Calculated properties

Compound; System; Functional; Remark; Overall activation barrier Ea (not ZPE-corrected) [eV]; Shift in activation energy due to zero-point vibrations [eV]; Preexponential factor A at 300 °C [s⁻¹]
outward diffusion of nitrogen at the ferromagnetic Ni(111) surface; 4.2 N/nm² adlayer (2 per cell), initial state: weakest-bound atom at its most stable site up to 2.15 Å deep, final state: at its most stable surface site, others adsorbed throughout; rev-vdW-DF2; "not checked against measurements; the saddle leads to a state with another adatom moved"; 0.48; -0.03; 9.5e+12